First-principles data

| Compound | Space group | System | Method | Remark | Result |
|---|---|---|---|---|---|
| La6 Lu1 O2 Y1 | Pmma | 2 + 2 superlattice | DFT-r2SCAN | - | mean nearest-neighbour (NN) distance of yttrium for a coordination number of 12 3.667 Å |
| Cd1 S2 Zn1 | P4/mmm | 1 + 1 superlattice | TPSS | - | computed energy gap 0.00 eV |
| WIr2Pt2 | P4/n | 2 + 2 superlattice | DFT-PBEsol | - | formation energy -0.22 eV/atom |
| NbSiC2 | Pmc21 | - | PET-MAD-S 1.6 (machine-learned potential) | - | bulk modulus K 205 GPa |
| Ca2Ni3CuSi2 | P3m1 | - | SevenNet-0 (machine-learned potential) | - | isotropic shear modulus μ (Hill approximation) 28.94 GPa; Hill-averaged Young's modulus 75.40 GPa; elastic modulus C$_{11}$ 158.9 GPa; elastic modulus C$_{12}$ 69.60 GPa; elastic modulus C$_{13}$ 27.36 GPa; elastic modulus C$_{33}$ 71.08 GPa |
| As2 Ga3 In1 P2 | P-4m2 | - | PET-OMat-S (machine-learned potential) | - | volume per atom 23.6 A^3/atom |
| Y2TaNbO8 | I-4 | 1 + 1 superlattice | DFT-PBEsol | - | onset energy of strong light absorption (abs. coeff. 10/μm) 4.313 eV; reflectivity at 589 nm 16.30 %; refractive index at 589 nm 2.354; k at 589 nm 0.000; refractive index at 193 nm 2.687 |
| FeCoSi | Pnma | - | DFT-PBEsol | - | volume per atom 10.9 A^3/atom |
| Al1 Ga1 S1 Se1 | - | ultrathin sheet, two layers, parallel, Se over Se | PET-MAD-S 1.6+D3(BJ) (machine-learned potential) | - | adhesion energy between the two layers 0.302 J/m^2 |
| Al2 As1 Sb1 | P-42$_1$m | 2 + 2 superlattice | DFT-r2SCAN | - | hole effective mass m$_h$* harmonically averaged over directions 0.424 m₀; median of the optical transition energies 4.327 eV |
| Cd4CoCu3 | P4/mmm | - | DFT-r2SCAN | doubtful | Debye temperature from elastic constants 254.3 K |
| Ba2 Bi1 O6 Sb1 | C2/m | 1 + 1 superlattice | DFT-PBEsol | - | formation energy -2.17 eV/atom |
| InGaSSe2 | - | sheet | HSE06+D3(BJ) | doubtful | IP 5.17 eV |
| Al1 P1 Sb1 Tl1 | Pmm2 | - | DFT (LDA) | - | computed energy gap 0.00 eV |
| Al1 Ga1 Ni2 Pd2 Pt2 | Pmmm | 2 + 2 superlattice | OFR2 | - | magnetization M 0.18 μB/atom |
| Co1 Nb3 | Pm-3n | - | r²SCAN+rVV10 | - | volume per atom 16.0 A^3/atom |